First-principles data

Compound & Symmetry & System & Theory & Result \\
\hline
CoNi2AlSi5 & C2/c & - & r2SCAN meta-GGA & formation enthalpy -0.45 eV/atom \\
Heusler Co2NbAl & Fm-3m & (110) slab & r2SCAN meta-GGA & ΔE_H* (r2SCAN) -1.00 eV; ΔE_S* (r2SCAN) -3.44 eV; r²SCAN adsorption energy difference ΔE_H* − ΔE_S* 2.44 eV \\
BaNb4O6 & P4/mmm & - & r2SCAN meta-GGA & net magnetic moment μ 0.00 μB per atom \\
Hf2(CN2)N2 & P-3m1 & antimony atom occupying a hafnium lattice site & the study of a defect (r2SCAN, against HSE06's band edges) & defect formation energy (DFE) with E_F at the center of the band gap, under defect-favoring growth conditions 2.33 eV \\
Th5Cu6 & Cmmm & (081) slab & r2SCAN meta-GGA & surface formation energy 1.27 J m-2 \\
HgSb2O6 & P-31m & - & r2SCAN meta-GGA & volume per atom 13.3 Å³/atom \\
Sm8Pd7TlSb16 & I-4m2 & - & GGA-PBEsol & K_0 78 GPa \\
CaZn2Se3 & Cc & - & DD-RSH-CAM with spin-orbit coupling & computed bandgap difference (lowest direct − fundamental, DD-RSH-CAM) 0.00 eV \\
Sr2LaTa3O11 & Immm & - & r2SCAN meta-GGA & computed band gap 3.59 eV \\
Hf3CN2 & Immm & - & GGA-PBEsol & formation enthalpy -1.64 eV/atom \\
AgAlSnS4 & P4122 & - & HSE06 hybrid DFT & computed smallest direct band-gap energy E_g,dir 1.84 eV; computed band gap with SOC 1.81 eV \\
MgMo2O4 & F-43m & nonmagnetic calculation & r2SCAN+U & crystal density 5.95 g/cc \\
SrYCuTe3 & Pnma & - & r2SCAN+rVV10 & volume per atom 29.4 Å³/atom \\
La3Zn4Ga4 & Immm & (100) slab & r2SCAN meta-GGA & work function φ 3.46 eV \\
beta-AgVO3 & Cm & (40-1) slab & r2SCAN meta-GGA & surface formation energy 0.38 J m-2 \\
As4SeS2 & R-3m & (0001) slab & r2SCAN+D4 & surface formation energy 0.14 J m-2 \\